First-principles data

With DFT (LDA), we obtain for GaInSe2 (R3m) a formation energy of -0.5 eV per atom. With DFT-PBEsol, we obtain for Ni4RuSi10 (R-3m) a formation energy of -0.4 eV per atom. With DFT-PBEsol, we obtain for Cu2ZnP2 (I4/mmm) a formation energy of 0.1 eV per atom. Calculations on Zr2LaNaO6 (Amm2) with DFT-PBEsol yield a formation energy of -3.3 eV per atom. With PBE+D3, we obtain for Sn2CGe (R3m) a formation energy of 0.4 eV per atom. With DFT-PBEsol, we obtain for NbTi3 (Amm2) (remark: doubtful: it includes the strain energy of another functional's geometry) a formation energy of 0.1 eV per atom. With rev-vdW-DF2, we obtain for BiGe2SbSe5 (P3m1) a formation energy of -0.3 eV per atom. Calculations on LaCaNaBr6 (P312) with PET-MAD-S 1.6 (machine-learned potential) yield a formation energy of -2.3 eV per atom.